First-principles data

| Compound | Space group | System | Theory | Remark | Result |
|---|---|---|---|---|---|
| SnSi₂Ge₃ | P3m1, #156 | (112̄0) slab, slab thickness 4.1 Å, H-passivated | DFT (PBE) | - | surface energy relative to the bulk and H2 molecules 0.220 J/m² |
| C49 zirconium disilicide | - | substitutional germanium on the silicon site (Ge_Si) (next to 4 Si and 4 Zr), 25% Ge-doped | DFT (PBE) | - | density of states within about 0.4 eV of the Fermi level 0.265 states/eV per atom |
| ordered In₀.₅Ga₀.₅Te | I4/mcm, #140 | - | RPBE | doubtful: it includes the strain energy of another functional's geometry | formation energy -0.27 eV per atom |
| beta-CeIr₂Si₂ | - | neutral silicon vacancy (V_Si) (5-fold site), 30 atoms per supercell | DFT-LDA | - | mean outward shift of the defect site's first shell of neighbours -0.050 Å; largest shift of a host atom 0.098 Å |
| Zr₃S₄Se₂ | - | neutral selenium vacancy (V_Se) in a sheet, 27 atoms per supercell | MS2 | doubtful | net spin moment of the cell 0.463 μB; largest spin moment on one atom 0.042 μB |
| ordered Sn₀.₈Ge₀.₂Se₀.₂Te₀.₈ | R3m, #160 | (112̄0) slab, 8.8-Å-thick slab | DFT-LDA | - | electron affinity 4.29 eV |
| AuCuIn₂O₄ | C2/m, #12 | (010) slab, 6.6-Å-thick slab | DFT (PBEsol) | - | surface energy 0.92 J/m² |
| ReSTe | F-43m | (001) surface, 5.0 Å film | r2SCAN meta-GGA | doubtful: it includes the strain energy of another functional's geometry | surface energy 0.56 J/m² |
| ordered MgSn₀.₅Si₀.₅N₂ | I4̄, #82 | (100) slab, 7.1-Å-thick slab | r2SCAN+D3(BJ) | - | work function 5.47 eV |
| Na2HgO2 | - | (110) film, about 7 Å thick, with Pb for the outermost Hg | HSE06 hybrid DFT | - | theoretical smallest direct gap 2.345 eV |
| TaMoS₄ | - | substitutional phosphorus on the sulfur site (P_S) (next to 1 Mo and 2 Ta) in a sheet, 6.25% P-doped | optB86b-vdW | doubtful | work function 6.09 eV |
| α-alane (aluminum trihydride) | - | (112̄0) slab, 6.6-Å-thick slab | DFT (PBEsol) | - | ionization energy 6.17 eV |
| ordered W₀.₅Mo₀.₅S₁.₅Te₀.₅ | P3m1, #156 | substitutional niobium on the tungsten site (Nb_W), at a (0001) biaxial strain of -1.5% (ordered structure's axes), site fraction 1/4 | PBE+D3(BJ) | doubtful: the moment doesn't fit the electron count, so bands are partly filled on this k-mesh | net spin moment of the cell 0.861 μB; largest spin moment on one atom 0.158 μB |
| CuPt-ordered InAs₀.₅Sb₀.₅ | - | (112̄0) slab, 4.5-Å-thick slab | DFT (PBEsol) | - | mean distance to the nearest neighbour 2.647 Å; distance between the film's outermost nuclei 3.093 Å; shortest distance between two atoms 2.593 Å |
| ordered Sc₀.₈In₀.₂N | Immm, #71 | (010) slab, 4.6-Å-thick slab | DFT (PBE) | - | ionization energy 3.86 eV |
| MoWP2Br2 | - | sheet | r2SCAN meta-GGA | doubtful | electron affinity 3.02 eV |
| Si₂CGe | P3m1, #156 | (112̄0) slab, 5.2-Å-thick slab | DFT (PBE) | doubtful: it includes the strain energy of another functional's geometry | surface energy 0.47 J/m² |
| monoclinic chromic chloride | - | atomically thin sheet, layer count 2 | rev-vdW-DF2 | - | largest spin moment on one atom 2.843 μB |
| ordered Cd₀.₆Hg₀.₄S₀.₆Se₀.₄ | R3m, #160 | (112̄0) slab, 8.6-Å-thick slab | r2SCAN+D3(BJ)-ATM | - | ionization energy 5.90 eV |
| zinc metaphosphate | C2/c, #15 | (001) slab, 9.5-Å-thick slab | PBE0@PBE | - | theoretical band gap 5.17 eV |
| ordered In₀.₅Ga₀.₂₅Al₀.₂₅P | P3m1, #156 | (112̄0) slab, 4.0-Å-thick slab | DFT (PBE) | - | surface energy 0.48 J/m² |
| Pd₃Pt₅ | I4/mmm, #139 | - | DFT-LDA | doubtful: it includes the strain energy of another functional's geometry | energy of mixing from Pt and Pd in the Fm-3m structure -33.81 meV/atom |
| LaYO3 | P3m1 | (11-20) surface, 3.8 Å film | DFT (PBEsol) | - | electron affinity 1.49 eV |
| GeBi₂Te₄ | R3̄m, #166 | atomically thin sheet, layer count 2 | rev-vdW-DF2 | - | ionization energy 5.03 eV |